Task: estimate the detailed balance with unit sticking on optB88-vdW//rev-vdW-DF2 result for SiCl<sub>3</sub>OH adsorbed on the Si-terminated (112) surface of tetragonal WSi<sub>2</sub> (remark: the same calculation in rev-vdW-DF2 missed its lab check on binding energies).
Answer: log₁₀ of the desorption rate coefficient in s⁻¹ at 200 °C 10.8, log₁₀ of the desorption rate coefficient in s⁻¹ at 300 °C 11.8 and log₁₀ of the desorption rate coefficient in s⁻¹ at 400 °C 12.4

Task: estimate the detailed balance with unit sticking on RPBE//rev-vdW-DF2 result for Mo(110) with adsorbed MoF<sub>4</sub> (remark: the same calculation in rev-vdW-DF2 missed its lab check on binding energies).
Answer: log₁₀ of the desorption rate coefficient in s⁻¹ at 200 °C -9.4, log₁₀ of the desorption rate coefficient in s⁻¹ at 300 °C -4.5 and log₁₀ of the desorption rate coefficient in s⁻¹ at 400 °C -1.0

Q: What does detailed balance with unit sticking on r2SCAN+rVV10//rev-vdW-DF2 give for Ru(acac)2(CO)2 adsorbed on Al-terminated RuAl(100) (acac: acetylacetonate) (remark: the same calculation in rev-vdW-DF2 missed its lab check on binding energies)?
A: The log₁₀ of the desorption rate coefficient in s⁻¹ at 200 °C is -19.3, the log₁₀ of the desorption rate coefficient in s⁻¹ at 300 °C is -12.1 and the log₁₀ of the desorption rate coefficient in s⁻¹ at 400 °C is -7.0.

Q: What does detailed balance with unit sticking on optB88-vdW//rev-vdW-DF2 give for AlH2(N(CH3)2) adsorbed on Al-terminated γ-TiAl(110) (remark: the same calculation in rev-vdW-DF2 missed its lab check on binding energies)?
A: The log₁₀ of the desorption rate coefficient in s⁻¹ at 200 °C is -5.2, the log₁₀ of the desorption rate coefficient in s⁻¹ at 300 °C is -1.2 and the log₁₀ of the desorption rate coefficient in s⁻¹ at 400 °C is 1.6.

Task: estimate the detailed balance with unit sticking on optB88-vdW//rev-vdW-DF2 result for Ru(0001) with adsorbed AlH<sub>3</sub> (remark: the same calculation in rev-vdW-DF2 missed its lab check on binding energies).
Answer: log₁₀ of the desorption rate coefficient in s⁻¹ at 200 °C -20.5, log₁₀ of the desorption rate coefficient in s⁻¹ at 300 °C -14.2 and log₁₀ of the desorption rate coefficient in s⁻¹ at 400 °C -9.7

Task: estimate the detailed balance with unit sticking on rev-vdW-DF2 result for SiI<sub>3</sub>OCH(CH<sub>2</sub>N(CH<sub>3</sub>)<sub>2</sub>)(CH<sub>3</sub>)/Si-terminated NiSi<sub>2</sub>(111) (remark: this method missed its lab check on binding energies).
Answer: log₁₀ of the desorption rate coefficient in s⁻¹ at 200 °C 6.3, log₁₀ of the desorption rate coefficient in s⁻¹ at 300 °C 8.6 and log₁₀ of the desorption rate coefficient in s⁻¹ at 400 °C 10.2

Q: What does detailed balance with unit sticking on rev-vdW-DF2 give for MoBr<sub>3</sub> adsorbed on the Si-terminated (112) surface of tetragonal MoSi<sub>2</sub> (remark: this method missed its lab check on binding energies)?
A: The log₁₀ of the desorption rate coefficient in s⁻¹ at 200 °C is -35.5, the log₁₀ of the desorption rate coefficient in s⁻¹ at 300 °C is -26.1 and the log₁₀ of the desorption rate coefficient in s⁻¹ at 400 °C is -19.5.

Q: What does detailed balance with unit sticking on optB88-vdW//rev-vdW-DF2 give for TiI4 on N/Ti-terminated TiN(100) (remark: the same calculation in rev-vdW-DF2 missed its lab check on binding energies; an adsorbed state has a lower form, perhaps behind a barrier)?
A: The log₁₀ of the desorption rate coefficient in s⁻¹ at 200 °C is -5.3, the log₁₀ of the desorption rate coefficient in s⁻¹ at 300 °C is -1.4 and the log₁₀ of the desorption rate coefficient in s⁻¹ at 400 °C is 1.2.